DFT results

Calculations on gaseous Ti(N(CH3)2)3Cp (partial pressure 10 Pa in 100 Pa of N2) with unimolecular rate theory on ωB97M(2)//PBE0-D3(BJ) (remark: the same calculation in ωB97M-V missed its lab check on main-group rates) yield a log10 of the total one-step unimolecular decomposition rate in s⁻¹ (100 °C) of -4.8, a log10 of the total one-step unimolecular decomposition rate in s⁻¹ (200 °C) of -1.1, a log10 of the total one-step unimolecular decomposition rate in s⁻¹ (300 °C) of 1.2, a log10 of the total one-step unimolecular decomposition rate in s⁻¹ (400 °C) of 2.9 and a temperature at which the total one-step unimolecular decomposition rate reaches 0.01 s⁻¹ of 170 °C.
Calculations on gaseous SiH3I (partial pressure 10 Pa in 100 Pa of N2) with unimolecular rate theory on r2SCAN-D4//PBE0-D3(BJ) (remark: the same calculation in ωB97M-V missed its lab check on main-group rates) yield a log10 of the total one-step unimolecular decomposition rate in s⁻¹ (100 °C) of -19.6, a log10 of the total one-step unimolecular decomposition rate in s⁻¹ (200 °C) of -12.9, a log10 of the total one-step unimolecular decomposition rate in s⁻¹ (300 °C) of -8.6, a log10 of the total one-step unimolecular decomposition rate in s⁻¹ (400 °C) of -5.6 and a temperature at which the total one-step unimolecular decomposition rate reaches 0.01 s⁻¹ of 585 °C.
Calculations on gaseous Al(CH2CHCH2)(N(CH3)2)2 (partial pressure 10 Pa in 100 Pa of N2) with unimolecular rate theory on PBE0-D3(BJ) (remark: the same calculation in ωB97M-V missed its lab check on main-group rates) yield a log10 of the total one-step unimolecular decomposition rate in s⁻¹ (100 °C) of -7.6, a log10 of the total one-step unimolecular decomposition rate in s⁻¹ (200 °C) of -3.3, a log10 of the total one-step unimolecular decomposition rate in s⁻¹ (300 °C) of -0.5, a log10 of the total one-step unimolecular decomposition rate in s⁻¹ (400 °C) of 1.5 and a temperature at which the total one-step unimolecular decomposition rate reaches 0.01 s⁻¹ of 240 °C.
Calculations on gaseous CH3F (partial pressure 10 Pa in 100 Pa of N2) with unimolecular rate theory on PBE0-D3(BJ) (remark: the same calculation in ωB97M-V missed its lab check on main-group rates) yield a log10 of the total one-step unimolecular decomposition rate in s⁻¹ (100 °C) of -43.2, a log10 of the total one-step unimolecular decomposition rate in s⁻¹ (200 °C) of -31.3, a log10 of the total one-step unimolecular decomposition rate in s⁻¹ (300 °C) of -23.6 and a log10 of the total one-step unimolecular decomposition rate in s⁻¹ (400 °C) of -18.2.